Simulation summary

According to DFT-PBE, YMoSe3 [P3m1] ((0001) in-plane biaxial strain of +3.6%, no out-of-plane cell relaxation) has a density of electronic states g(E) within roughly 0.2 eV on either side of the Fermi level of 0.467 states/eV per atom, a near-E_F spin polarization of -40.42 % and a maximum spin magnetic moment on a single atom of 1.353 Bohr magnetons.